DFT results

| formula | space group | system | functional | lattice parameter a [Å] | unit cell dimension c [Å] | ⟨d_NN⟩ (dopant site, 4-fold coordination) [Å] | volumetric strain based on volume per atom [%] |
|---|---|---|---|---|---|---|---|
| Zn3Cd5S3Se5 | P3m1 | point defect As_S (site 1 of 3), 1 in 9 | DFT (r2SCAN) | 4.109 | 27.64 | 2.485 | 0.289 |